Calculated properties

With PBEsol, we obtain for Cu3LaAl2O6 (space group C2/m) (remark: doubtful: the cell and its end members may not have kept one structure) a mixing enthalpy with respect to R-3m CuAlO2 and R-3m CuLaO2 of 130.0 meV/atom.